{"formula": "4H-silicon carbide", "sg": "P6₃mc, hexagonal", "case": "C_{Si}[0] defect (site 1 of 2), 32-atom cell, C-rich", "xc": "PBE+D3(BJ)", "formation energy E_f [eV]": 3.19}